{"compound": "AgAl", "space_group": "Pmmn, #59", "method": "DFT-r2SCAN", "ε2 at 0.5 eV excluding the intraband (Drude) term": 41, "ε2 at 0.75 eV excluding the intraband (Drude) term": 37, "ε2 at 1 eV excluding the intraband (Drude) term": 51, "ε2 at 1.25 eV excluding the intraband (Drude) term": 56, "ε2 at 1.5 eV excluding the intraband (Drude) term": 47, "ε2 at 2 eV excluding the intraband (Drude) term": 31}
{"compound": "Mo₂Fe₃Ge", "space_group": "R3̄m, #166", "method": "DFT-r2SCAN", "ε2 at 0.5 eV excluding the intraband (Drude) term": 78, "ε2 at 0.75 eV excluding the intraband (Drude) term": 62, "ε2 at 1 eV excluding the intraband (Drude) term": 42, "ε2 at 1.25 eV excluding the intraband (Drude) term": 34, "ε2 at 1.5 eV excluding the intraband (Drude) term": 30, "ε2 at 2 eV excluding the intraband (Drude) term": 26}
{"compound": "PrCu₂Sn₂", "space_group": "P4/nmm, #129", "method": "DFT-r2SCAN", "ε2 at 3 eV excluding the intraband (Drude) term": 14, "ε2 at 5 eV excluding the intraband (Drude) term": 8.0}
{"compound": "Zr6C2ON3", "space_group": "C2/m", "method": "DFT-r2SCAN", "ε2 at 0.5 eV excluding the intraband (Drude) term": 48, "ε2 at 0.75 eV excluding the intraband (Drude) term": 66, "ε2 at 1 eV excluding the intraband (Drude) term": 56, "ε2 at 1.25 eV excluding the intraband (Drude) term": 30, "ε2 at 1.5 eV excluding the intraband (Drude) term": 15, "ε2 at 2 eV excluding the intraband (Drude) term": 5.2}